Calculated properties

## amorphous SiO<sub>2</sub> with 4.1 OH/nm², reaction nPrCOOH → C4H7O2* + H* (by O-H scission, opening one of the surface's Si-O bonds; nPrCOOH = butanoic acid), 1.45 nm² supercell, gas pressure 10 Pa
transition-state theory on rev-vdW-DF2//r²SCAN+rVV10 results
remark: this method missed its lab check on sticking probabilities; one patch of a glass that a learned potential made; the product can fall back, so it assumes a further step that takes 1 s; the slab has a lower form; with estimated vibrations
common logarithm of the net per-site reaction rate in s⁻¹ at 150 °C, competition from other reactions ignored: -8.6
common logarithm of the net per-site reaction rate in s⁻¹ at 250 °C, competition from other reactions ignored: -9.7
common logarithm of the net per-site reaction rate in s⁻¹ at 350 °C, competition from other reactions ignored: -10.5
common logarithm of the net per-site reaction rate in s⁻¹ at 450 °C, competition from other reactions ignored: -11.1